[PBE0-D3(BJ)//ωB97X-D3(BJ)] gas-phase dissociation CoCp(NMe3) → Co(NMe3) + Cp (remark: not checked against measurements): BDE at 0 K = 3.37 eV
[PBE0-D3(BJ)/SMD//B3LYP-D4 with no outer waters] aqueous conversion of [Au(C2H3O2)2(H2O)2]⁺ (square planar, singlet, ligand bound by 2 carboxyl O) to [Au(C2H3O2)(C2H4O2)(OH)(H2O)]⁺ (square planar, singlet, ligand bound by 2 carboxyl O, protonated at carboxyl O), balanced by liquid water; ligand, in any protonation state: acetate (remark: not checked against measurements): standard Gibbs energy change (ΔG°, 25 °C) = 21.1 kJ/mol
[LDA] rs-AlN doped with 2.08 cation% Ti and 2.08 anion% C, stress-free, one quasi-random Al47TiCN47 cell (remark: the same calculation in r2SCAN+rVV10 missed its lab check): energy difference from the wurtzite phase, E − E_wurtzite = 184.1 meV per formula unit
[ωB97M-V/SMD//B3LYP-D4] the aqueous cleavage of the Si-O bond of Si(OH)2F-OH by HF with HCl, 3 further explicit waters, etchant at 1 mol/L, its parts already together, associative path (remark: this method missed its lab check; the change with temperature is unreliable): ΔG‡(80 °C, largest rise from reactants or any earlier minimum) = 54.6 kJ/mol, base-10 logarithm of the per-bond Eyring rate in s⁻¹ at 80 °C and a pre-associated etchant concentration of 1 mol L⁻¹ = 4.8
[DD-r2SCAN] wurtzite GaN (P63mc), Cd on Ga's site next to a vacancy of Ga, net spin 2 μB at charge +2 and 1 μB at charge +1 (remark: the same atoms are lower as another defect; such values missed their lab check): emission linewidth at 0 K for electron capture by the +2 charge state = 0.39 eV
[HSE] amorphous Al2O3 on amorphous In3GaZn2O8, O atom (bonded to 3 Al at 1.78 to 1.94 Å; 2.2 Å from the defect's centre; 5.3 Å into the amorphous Al2O3 from the other interface) at an O vacancy (charge +2; 5.2 Å into the amorphous Al2O3 from the interface) in a stack (remark: one small model of the interface; includes a wider rearrangement of the stack): q_IAO(O) in the ground state = -0.88 e
[r2SCAN on r2SCAN+rVV10 geometries] alpha-quartz SiO2(0001) bearing 9.7 geminal silanol groups per square nanometer, intact adsorbed BH3, coverage 0.70 per nm²: adsorbate-induced vacuum level shift relative to the adsorbate-free surface = 0.38 eV
[r2SCAN-D4/SMD//B3LYP-D4] rupture of the Ga–O linkage in [Ga(OH)3-OSi(OH)3]⁻, a cluster model of gallium silicate, on reaction with HF2⁻ under aqueous conditions, 3 further explicit waters, etchant at 1 mol/L, a path on which the metal first binds the new group (remark: this method missed its lab check; continuum solvation is poor at so high a charge; includes the metal's uptake of water; the metal may hold too few waters; forms with a further bridge, which can be much lower, were left out): ΔG of the product complex vs. separated reactants (25 °C) = -14.8 kJ/mol
[r²SCAN] amorphous Ga2O3, O atom (bonded to 3 Ga; 2.73 Å from the defect) at interstitial H (charge +1; as a hydroxyl; nearest metals Ga at 2.4 Å, Ga at 2.5 Å, Ga at 2.5 Å, Ga at 2.6 Å and Ga at 3.0 Å) (remark: not checked against measurements; a learned potential made the glass; without the cell's charged background, about 0.2 eV higher per unit of positive charge; with the core hole its sign may differ): initial-state O 1s core-level binding energy shift relative to the O average in the defect-free film = 0.29 eV, initial-state contribution to the O 1s binding energy shift, referenced to the same atom with no defect present = 0.17 eV
[r2SCAN molecular dynamics] Si(111)–CH3, one impact of a neutral 25 eV Ar atom, incident along the normal, aimed at a point 0.1 Å from the highest Si atom, on a line that passes 0.96 Å from H 2.3 Å above the top and 0.99 Å from H 2.3 Å above the top, slab at 0 K, depths below the host's highest atom, negative above it (remark: one trajectory, not a mean): substrate kinetic energy E_k at 112.8 fs = 7.41 eV, substrate kinetic energy E_k at 153.6 fs = 4.61 eV, substrate kinetic energy E_k at 194.1 fs = 3.92 eV, substrate kinetic energy E_k at 234.5 fs = 3.58 eV, substrate kinetic energy E_k at 275.1 fs = 4.97 eV, substrate kinetic energy E_k at 315.1 fs = 5.04 eV
[r²SCAN] InAs (indium arsenide) (F-43m), under a constant hydrostatic pressure of 8 GPa, in tension along [111], other stresses relaxed, stress and strain counted from the hydrostatic state: strain perpendicular to both the pulling direction and [1-10] at 30% axial extension = -8.3 %
[LDA on r2SCAN+rVV10 geometries] a shorted capacitor of polar (Pca21) Hf0.5Zr0.5O2 (001) between Mo(110) electrodes, 8 cation planes thick, ordered alloy, bcc Mo strained to fit the film, abrupt single-domain model, polarization counted from cubic fluorite, with V in place of all the outermost cations and 1/2 O added for each outermost cation at its top interface (remark: not checked against measurements): energy asymmetry between the polar states, E(P_up) − E(P_down) = -0.81 J m-2
[r2SCAN ΔSCF] amorphous In-Ga-O with In:Ga = 1:2, O atom (neighbours Ga at 1.80 Å (which has 4 O), In at 2.02 Å (6 O), In at 2.22 Å (7 O)), defect-free, quenched sample 7 (remark: not checked against measurements; a learned potential made the glass): O 1s binding energy relative to the average for oxygen in the defect-free film = -0.72 eV
[transition-state theory with Eckart tunneling on r2SCAN-D4//ωB97X-D3(BJ)] RuF5 + SiH3N(CH3)2 → Ru(N(CH3)2)F4 + SiH3F (ligand exchange, gas phase) (remark: not checked against measurements; in ωB97M-V at 300 °C it's limited by collisions, so only an upper bound; needs a change of spin, so may be far slower; overstated, as the saddle lies below the reactants): log₁₀(k_∞/cm³ molecule⁻¹ s⁻¹) at 100 °C for the quartet pathway = -9.5, log₁₀(k_∞/cm³ molecule⁻¹ s⁻¹) at 200 °C for the quartet pathway = -9.5, log₁₀(k_∞/cm³ molecule⁻¹ s⁻¹) at 300 °C for the quartet pathway = -9.4, log₁₀(k_∞/cm³ molecule⁻¹ s⁻¹) at 400 °C for the quartet pathway = -9.4
[HSE] MgZnSe2 (P-4m2), Sc substitutional on Zn, an ordered alloy (remark: this method missed its lab check on levels): 0–0 transition energy for hole capture starting from charge state 0 = 2.78 eV, Franck–Condon relaxation energy on hole trapping by the 0 charge state = 0.29 eV, mean phonon energy ħω for hole capture at q = 0 = 30 meV, lower-bound estimate of the Huang–Rhys parameter S for hole trapping in charge state 0 = 9.9, classical barrier for nonradiative hole capture in charge state 0 = 5.25 eV, luminescence peak if a centre of charge 0 captures a hole radiatively = 2.49 eV
[optB88-vdW//rev-vdW-DF2] CH3 adsorbed on Mo(110) precovered with 1.1 PhMe per nm², 1.75 nm² cell (remark: the same calculation in rev-vdW-DF2 missed its lab check on clean surfaces; the clean surface's cell may differ in width): change in adsorbate binding energy from the clean surface (positive = weakened, negative = strengthened) = 0.02 eV
[PBE0-D3(BJ)/SMD//B3LYP-D4] oxidation of the Si-H bond of SiH2(GeH3)-H (SiGe cluster model) by H2O2(aq) with HCl(aq), 3 further explicit waters, etchant at 1 mol/L, its parts already together, one-step oxidation (remark: this method missed its lab check): free energy of the pre-reaction complex with respect to the isolated reactants at 25 °C = 29.4 kJ/mol, transition-state Gibbs free energy relative to separated reactants, Si-O and H-O formation, Si-H and O-O cleavage and H transfer at 25 °C = 118.8 kJ/mol, ΔG of the product complex vs. separated reactants (25 °C) = -402.3 kJ/mol
[r²SCAN] bromellite (beryllium oxide), B substitutional on Be, charge -1, Cs symmetry, atom: the defect's B, with 3 O and 2 Be as neighbours: Einstein frequency along the stiffest axis (all other atoms fixed) = 886 cm-1, middle principal Einstein frequency of the atom with the rest of the lattice held fixed = 781 cm-1, lowest vibrational wavenumber from the single-atom partial Hessian (all other atoms frozen) = 729 cm-1
[optB88-vdW//rev-vdW-DF2] NH3/Ni2Al3(10-11) adlayer system with Al termination, 1.21 nm² cell (remark: not checked against measurements): adsorption energy per adsorbate averaged over the adlayer, 0.8 per square nanometre, negative if bound = -1.12 eV, adsorption energy per adsorbate averaged over the adlayer, 4.1 per square nanometre, negative if bound = -0.94 eV, adsorption energy per adsorbate averaged over the adlayer, 5.8 per square nanometre, negative if bound = -0.78 eV, adsorption energy per adsorbate averaged over the adlayer, 8.3 per square nanometre, negative if bound = -0.59 eV
[r²SCAN] AlAs (aluminum arsenide), La–vacancy pair moving on the Al sublattice, path: the lowest for long-range travel, charge -3 (remark: not checked against measurements): minimum eigenvalue of ΔP_ij = P_ij(saddle) − ⟨P_ij(ground state)⟩, averaged over orientations, P being the elastic dipole tensor (positive for expansion) = -12.3 eV, middle principal value of the elastic dipole difference between the transition state and the orientational average of the ground state, positive for expansion = 1.5 eV, maximum eigenvalue of the elastic dipole difference P_saddle − ⟨P_gs⟩, with ⟨ ⟩ the average over orientations (positive = expansive) = 3.0 eV
[G0W0@ωB97X-D3(BJ)//ωB97X-D3(BJ)] gaseous GeH(NH2)3, name: triaminogermane: binding energy of occupied level 1, counted from the highest, with levels of like energy grouped = 9.4 eV, binding energy of occupied level 2, counted from the highest, with levels of like energy grouped = 9.9 eV, binding energy of occupied level 3, counted from the highest, with levels of like energy grouped = 10.7 eV, binding energy of occupied level 4, counted from the highest, with levels of like energy grouped = 12.5 eV, binding energy of occupied level 5, counted from the highest, with levels of like energy grouped = 13.3 eV, binding energy of occupied level 6, counted from the highest, with levels of like energy grouped = 13.9 eV
[LAK on r2SCAN geometries] amorphous Ga-Zn-O with Ga:Zn = 1:2, H atom (neighbours Zn at 1.58 Å (which has 3 O), Zn at 1.75 Å (3 O); nearest O at 2.56 and 2.75 Å) at interstitial H (charge -1; as H on metal; nearest metals Zn at 1.6 Å, Zn at 1.8 Å, Ga at 3.2 Å, Ga at 3.4 Å and Zn at 3.5 Å) (remark: such values missed their lab check, which had only other elements; a learned potential made the glass; usually not the lowest form at this charge; includes a lasting rearrangement of the glass): C_Q(²H) = 0.074 MHz, η_Q = 0.30
[CCSD(T) with a fixed core hole on r2SCAN+rVV10 geometries] gaseous chlorodimethylaluminium (AlMe2Cl), C atom (bonded to 3 H and Al; one of 2 alike), isolated molecule (remark: its lab check passed, but lacked some of these elements): carbon 1s core-electron binding energy shift (ΔCEBE) from C bonded to 4 H in gaseous CH4 = -0.98 eV
[DD-RSH-CAM] rhombohedral antimony telluride (R-3m), interstitial Al atom (remark: an unsure finite-size correction; a lower state may be missing; spin-orbit coupling matters here, and is left out; a charge may not be stable; this method missed its lab check): (3+/1+) thermodynamic transition level above the valence band edge = 0.00 eV, (3+/1+) thermodynamic transition level below the conduction band edge = 0.28 eV
[RPBE-D3//r2SCAN+rVV10] acetylacetone (enol) adsorbed on InP(100)-(2×2), ending in P dimers with one H each, coverage 0.72 per nm², intact (remark: not checked against measurements): E_ad (negative values indicate attraction to the surface) = -0.74 eV
[DD-PBE0] interstitial H in amorphous In-Sn-Zn oxide (In:Sn:Zn = 3:1:2), 145-atom sample no. 6, Fermi level at the conduction band minimum, against ½H2 (remark: a learned potential made the glass; not checked against measurements): defect formation energy at the lowest-energy site, q = +1 = -0.96 eV, ΔE_f(q = -1) at the lowest-energy site, with q = -1 limited to the hydride = 0.73 eV
[PBEsol on HSE06 geometries] Ge (germanium), H–Si defect pair (H_i–Si_Ge), at the measured lattice, charge 0, spin 1/2, about C3v symmetry, nucleus: Ge with 4 Ge at 2.43 to 2.45 Å, 6.65 Å from the atom with the most spin, mean of 3 alike (remark: this charge is never the stable one; probably depends on the cell's size): net unpaired spin inside the atomic Voronoi polyhedron = 0.008 electrons
[r2SCAN ΔSCF on r2SCAN+rVV10 geometries] clean bixbyite In2O3(111) surface, B atom (in BCl2; bonded to 2 Cl, and to O of the surface) of reacted BCl3 (split into BCl2 (on O) and Cl (on In)), coverage 0.56 per nm² (remark: not checked against measurements; other products may be lower): boron 1s core-electron binding energy shift (ΔCEBE) from B bonded to 3 Cl in gaseous BCl3 = -2.10 eV, initial-state contribution to the B 1s core-level shift relative to B bonded to 3 Cl in gas-phase BCl3 = -0.99 eV, screening contribution to the B 1s binding energy shift with respect to B bound to 3 Cl atoms in gaseous BCl3 = -1.11 eV
[a mean-field microkinetic model on RPBE//rev-vdW-DF2 (worse than guessing on published processes)] MoSi2 deposited by thermal ALD (MoO2Cl2 pulse, then SiCl4 pulse, then H2 pulse) on Mo/Si-terminated tetragonal MoSi2(110), doses: 10 Pa for 2 s then 100 Pa for 10 s then 100 Pa for 10 s, with 5 s purges (remark: this model missed its lab check; etching; that may be false, as this functional puts deposition too far uphill): net growth per cycle (GPC) of Mo at 400 °C = -1.5 atoms/nm², net growth per cycle (GPC) of Si at 400 °C = -3.1 atoms/nm²
[ωB97M-V//ωB97X-D3(BJ)] gas-phase reaction Ru(acac)2(CO) + SiH3NHSiH3 → RuH(N(SiH3)2)(acac)2(CO), second reactant: a molecular model of an imide bridge; surface modeled: silicon nitride; acac: acetylacetonate (remark: not checked against measurements; a species has a lower, rearranged form; the path may end in a higher isomer of the product): 298 K reaction enthalpy = 91.4 kJ/mol, reaction free energy ΔG at 100 °C and 1 bar = 166.4 kJ/mol, reaction free energy ΔG at 200 °C and 1 bar = 186.2 kJ/mol, reaction free energy ΔG at 300 °C and 1 bar = 205.7 kJ/mol, reaction free energy ΔG at 400 °C and 1 bar = 225.0 kJ/mol
[LDA] perovskite cell of 8 BaTiO3 units with co-substitution of 1 Ba by Sr and 1 Ti by Hf, one quasi-random cell, stress-free (remark: not checked against measurements): total energy minus the combined energy of 0.875 BaTiO3 and 0.125 SrHfO3, each in the perovskite structure = 7.0 meV per formula unit
[GGA-PBEsol] Ti5Si3 (pentatitanium trisilicide) (P63/mcm), Mn5Si3-type structure, in tension along [10-10], other stresses relaxed (remark: not checked against measurements; in r2SCAN an instability sets in before the peak): critical engineering strain ε_c at peak tensile stress = 25 %